Calculated properties

When Se substituted for the threefold N of a dangling bond backed by two Al and one Ga, near the interface of SiO2 with the polar faces of Al0.25Ga0.75N (distance from interface 2 1.0 Å, within Al0.25Ga0.75N, (000-1) N-face in contact with SiO2) is calculated with DFT-HSE06 (remark: one site in one model; shallow levels aren't counted; includes a wider rearrangement of the stack; its depth differs with its charge), the stable charge state at the VBM of Al0.25Ga0.75N is 2 e and the q(EF = E_CBM), Al0.25Ga0.75N is 0.00 e.
When a vacancy–B defect pair (V_N–B_Ga) in wurtzite gallium nitride (No. 186) (net magnetization 1 μB (q = +2), 0 μB (q = +1), metastable geometry for q = +1) is calculated with HISS + one-dimensional multiphonon theory with HSE06 coupling (remark: one charge is never the lowest (negative U); such values missed their lab check badly, and real capture can be far faster), the direct multiphonon-emission cross section for valence-band hole capture at room temperature, q = +1 is 1.4e-17 cm².
When a Ta–Sn defect pair (Ta_Hf–Sn_Hf) in monoclinic hafnium oxide (No. 14) (charge 0, spin 1/2, about C1 symmetry, nucleus: O with 1 Ta at 2.10 Å, 2 Hf at 2.14 to 2.23 Å and 1 Sn at 2.41 Å, 2.41 Å from the atom with the most spin) is calculated with r2SCAN on HSE06 geometries (remark: this charge is never the stable one; in a test radical the isotropic part was over 25% off the all-electron value), the a_iso(¹⁷O) is -44.9 MHz and the anisotropic ¹⁷O hyperfine coupling constant b (A∥ = a + 2b) is -3.71 MHz.
When the breakdown of adsorbed Al(CH3CH(CH2)CH3)2F into surface-bound Al(CH3CH(CH2)CH3)F and CH3CH(CH2)CH3 fragments on the aluminum-terminated (10-11) face of Ni2Al3 is calculated with rev-vdW-DF2, the transition-state Al–C bond length for the bond being broken is 2.40 Å, the absolute value of the transition-state imaginary frequency, frozen slab is 23 cm-1, the net charge on the adsorbate at the saddle point (Bader partitioning) is -1.31 e and the zero-point energy correction to the forward activation energy is 0.03 eV.
We ran ωB97M-V/SMD//B3LYP-D4 on Ge-Ge bond cleavage by HF in the germanium cluster model Ge(GeH3)(OH)2-GeH3 in water (no further explicit waters, etchant at 1 mol/L, direct path with no adduct) (remark: this method missed its lab check) and found that its Eel(reactant complex) − Eel(separated reactants) is -39.2 kJ/mol, its electronic energy of the transition state relative to the separated reactants (Ge-F forms, Ge-Ge breaks and H transfer) is 149.2 kJ/mol and its electronic energy change from the isolated reactants to the product complex is -62.0 kJ/mol.
We ran r2SCAN+rVV10 on the etch step (*Si)2(*SiI)SiI + Cl2(g) → (*Si)2SiICl + *SiICl (Cl2 breaking the Si-Si dimer bond) on I-terminated Si(100)-(2×1) (one I per dimer atom) (1.18 nm² supercell) (remark: includes the strain of a crowded layer; the saddle may be that of another motion) and found that its vibrational zero-point correction to ΔE‡ with respect to the pre-reaction adsorption complex is 0.00 eV and its ΔE_ZPE of the transition state vs. separated reactants is 0.01 eV.
When the reaction O-H* + SbBr3 → O-SbBr2* + HBr (first ligand exchange) on hydroxylated α-cristobalite SiO2(101) with 4.9 single silanols per nm² (surface cell area 1.63 nm²) is calculated with HSE06-D3(BJ)//r2SCAN+rVV10 (remark: not checked against measurements), the precursor-state adsorption energy before reaction (negative = bound) is -0.90 eV, the reaction energy from separated reactants to separated products is 0.25 eV, the energy change from the separated reactants to the separated products, at the energetically preferred site found is 0.04 eV, the E_rxn with the gaseous product still adsorbed, relative to the separated reactants is -0.36 eV and the desorption energy of the gas-phase product is 0.60 eV.
We ran ωB97M-V/SMD//B3LYP-D4 on Si nitride Si-N bond cleavage by OH⁻ (Si(OH)3-NHSiF3 cluster, aqueous phase) (3 extra explicit H2O, [etchant] = 1 M, associative pathway) (remark: this method missed its lab check; the change with temperature is unreliable; ωB97M-V's Si-N barriers are far below those from measured etch rates) and found that its Gibbs free energy barrier at 80 °C (largest rise from the reactants or any preceding minimum) is 59.9 kJ/mol and its log10 of the pseudo-first-order Eyring rate constant per bond in s⁻¹ at 80 °C and 1 mol/L etchant is 4.0.
We ran RPBE//rev-vdW-DF2 on Ru(C2H5)Cp(CO)2 adsorbed on Ru(10-15) precovered with 1.8 (Cp) per nm² (1.69 nm² surface supercell) (remark: the same calculation in rev-vdW-DF2 missed its lab check on clean surfaces; it binds differently on the clean surface) and found that its adsorption energy relative to that on the clean surface (positive = destabilized) is 0.14 eV.
We ran DFT-r2SCAN on Sc in the Σ17 (410)[001] symmetrical tilt grain boundary of fcc Cu (segregant areal density 1.26 nm^-2) (remark: this method missed its lab check) and found that its most negative segregation energy among the sites, from the most stable site in bulk Cu (negative = attractive) is -1.51 eV.
When indium substituting for silicon with added hydrogen close to the interface between Si3N4 and Si(001) (d_int = 3.9 Å (in Si, from interface #1)) is calculated with DFT-r2SCAN (remark: one site in one model; this method missed its lab check), the equilibrium Si-H bond length, charge state 0 is 1.493 Å, the harmonic Si-H bond-stretching frequency, q = 0 is 2131 cm-1, the anharmonic Si-H stretch vibration wavenumber, q = 0 is 2043 cm-1, the harmonic Si–deuterium stretch wavenumber, q = 0 is 1533 cm-1 and the ν_anh(Si-D), charge 0 is 1488 cm-1.
When the etch step *TiCl2 + HF(g) → *TiCl2-F + H (on 1 O), where F is shared with Ti (HF splitting its H-F bond) on rutile TiO2(110) slab chlorinated to 2.6 terminal Cl and 2.6 bridging Cl per square nanometer (initial bond lengths of one Ti at the site: Ti–O 1.83, 1.84, 1.96, 2.01 Å and Ti–Cl 2.47, 2.50 Å, 1.15 nm² cell) is calculated with r2SCAN+rVV10 (remark: includes the strain of a crowded layer; sensitive to the slab's thickness; the saddle covers only a later part of the step), the change in zero-point energy from the adsorbed state to the transition state is 0.00 eV and the ZPVE correction to the saddle-point energy relative to isolated reactants is 0.07 eV.
When the recoil ejection of O from the surface of bare bixbyite Y2O3(111) (outward normal impulse on an outermost oxygen atom bound to the surface via 3 yttrium neighbors, 1.94 nm² simulation cell at 0 K) is calculated with RPBE on r2SCAN geometries (remark: not checked against measurements), the rigid dissociation energy for loss of neutral O (no atoms relaxed) is 9.03 eV.
When tetragonal (P4mm) PbZr0.5Ti0.5O3(001) sandwiched between short-circuited Al(001) electrodes (16 cation planes thick, ending in (Zr,Ti)O2 below and PbO above, ordered alloy, fcc Al strained to fit the film, abrupt single-domain model, polarized toward the top interface, planes counted from the interface that the polarization points away from) is calculated with r2SCAN+rVV10 (remark: not checked against measurements; an electrode reconstructed), the mean Bader charge per cation in cation plane 13 is 2.45 e, the mean Bader charge per cation in cation plane 14 is 1.39 e, the mean Bader charge per cation in cation plane 15 is 2.47 e and the mean Bader charge per cation in cation plane 16 is 0.50 e.
We ran RPBE on rescaled rev-vdW-DF2 geometries on interstitially dissolved oxygen just under the stepped (211) face of rhodium (1.4 O nm⁻², minimum-energy site for 2.15 Å ≤ depth ≤ 4.3 Å) (remark: the same calculation in rev-vdW-DF2 missed its lab check on pure metals) and found that its absorption energy (μ_O = E(H2O) − E(H2), gas-phase references, exothermic negative) is 3.66 eV and its energy referenced to oxygen adsorbed on the surface is 3.40 eV.
When an O atom (neighbours Zn at 1.89 Å (which has 3 O), Zn at 2.06 Å (4 O), Zn at 2.06 Å (4 O), In at 2.25 Å (5 O); 1.57 Å from the defect) at an O vacancy (charge +2; the missing O was bonded to 1 In and 3 Zn; nearest metals Zn at 2.1 Å, Zn at 2.1 Å, In at 2.5 Å, Zn at 2.8 Å and In at 3.3 Å) in amorphous In-Zn-O with In:Zn = 1:3 (1 eV broadening applied, energy calibrant: measured ZnO peak) is calculated with r2SCAN with half a core hole (remark: not checked against measurements; a learned potential made the glass), the σ_peak (O K-edge absorption, 1st of 5 peaks) is 1.35 Mb, the O K-edge XANES peak height (absolute cross section, 2nd of 5 peaks) is 1.04 Mb, the O K-edge absorption cross section at the 3rd of 5 peaks is 0.54 Mb, the σ_abs at the 4th of 5 O K-edge maxima is 0.58 Mb and the σ_abs at the 5th of 5 O K-edge maxima is 0.50 Mb.